{"formula": "AlCl3 adsorbed on Al/Sc-terminated Al3Sc(111) precovered with 7.7 Br per nm²", "case": "1.16 nm² cell", "xc": "rev-vdW-DF2", "d(Al–Cl) in the adsorbate [Å]": 2.11}
{"formula": "Al(CH3)ClI adsorbed on Al/Cu-terminated η2-CuAl(001) (axes b < c < a)", "xc": "rev-vdW-DF2", "d(Al–Cl) in the adsorbate [Å]": 2.36, "d(Al–I) in the adsorbate [Å]": 2.76}